{"formula": "Cs3K2AgSb2", "sg": "R-3m", "case": "(11-20) surface, 9.3 Å film", "xc": "r2SCAN+SOC", "remark": "doubtful: it includes the strain energy of another functional's geometry", "surface energy per unit area [J m⁻²]": 0.33}
{"formula": "MnNi3", "sg": "P63/mmc, #194", "xc": "r²SCAN", "magnetic moment [μB/atom]": 1.45, "measured": "MnNi3 (Pm-3m): saturation moment per atom = 1.015 μB (ordered, annealed 3 weeks at 470 C, extrapolated to infinite field and 0 K, specific magnetization)"}